| Formula | Space group | Functional | net magnetization [μB per atom] |
|---|---|---|---|
| monoclinic CuF3 (copper trifluoride) | #12 | HSE06+D3 | 0.50 |
| MnHfF6 | R-3 | DFT-PBEsol | 0.62 |